DFT results

AlTe (Fm-3m, #225) by rVV10 (remark: without LO-TO splitting) => highest optical phonon frequency at Γ 106 cm⁻¹